First-principles data

Within r²SCAN, tetragonal Al2PbS4 (I422) is found to have a volume per atom of 23.3 Å³/atom.

Within GGA-PBEsol, orthorhombic AsSnSr4 (Cmcm) is found to have a bulk elastic modulus of 30 GPa.

Within r²SCAN, tetragonal H2SeSr2 (I4/mmm) (strained +2.25% in shear between [110] and [001]) is found to have an elastic strain energy of 0.552 meV/atom and a shearing stress (τ) of 0.390 GPa.

trigonal CaO6SW (P3) was studied in optB88-vdW, where its volume per atom equals 13.4 Å³/atom.

tetragonal zircon BiVO4 (I41/amd) (-0.8% biaxial strain in the (001) plane) was studied in r²SCAN, where its calculated direct gap Eg,dir equals 2.790 eV.

Within revPBE0, tetragonal KNaRbSe4Ta (I-4) is found to have a calculated bandgap energy of 3.79 eV.

cubic AgAl2Ni (Fm-3m) was studied in rSCAN, where its E_form equals -0.25 eV per atom.

cubic Cd4OS3 (P-43m) was studied in r²SCAN, where its volume per atom equals 22.9 Å³/atom.

GaAu2Cu9 (P-3m1) was studied in GGA-PBEsol (remark: without LO-TO splitting), where its highest-frequency Γ mode without LO–TO splitting equals 233 1/cm.

TiNbCN (P4/mmm) was studied in BEEF-vdW, where its volume per atom equals 10.5 Å³/atom.

LuO3 (Cmcm) (+2% biaxial strain in the (001) plane, other dimensions held) was studied in HSE06, where its calculated bandgap energy equals 0.00 eV.

MgAg2PbSe4 (I-42m) was studied in MACE-MPA-0 (machine-learned potential) (remark: without LO-TO splitting), where its highest-frequency Γ mode without LO–TO splitting equals 246 1/cm.

K4TeSe (P4/mmm) was studied in LDA (VWN), where its CBM effective mass equals 0.29 m₀.

Measurements on HfSiO4 (I41/amd) find a = 6.573, c = 5.964 Å (hafnon) and a density of 6.95 g/cm³ (zircon type (hafnon), synthetic). Within HSE06, HfSiO4 (I41/amd) is found to have a cell parameter a of 6.591 Å, a unit-cell parameter c of 5.959 Å, a density of 6.941 g/cc, a mean NN distance of 1.705 Å, a smallest first-neighbour distance of silicon of 1.622 Å and a maximum first-shell Si–neighbour separation r_max of 1.622 Å.

Within r2SCAN+rVV10, monoclinic K4SSe (C2/m) is found to have a lowest Γ-point phonon frequency excluding acoustic modes (imaginary reported as negative) of 61.79 1/cm.

Fe2Ga3 (P-3m1) was studied in HSE06, where its E_form equals -0.08 eV per atom.